First-principles data

| Crystal | Functional | Remark | BDE(0 K) [eV] |
|---|---|---|---|
| gas-phase dissociation Hf(OMe)4 → Hf(OMe)3 + OCH3 | r2SCAN-D4//ωB97X-D3(BJ) | not checked against measurements | 4.85 |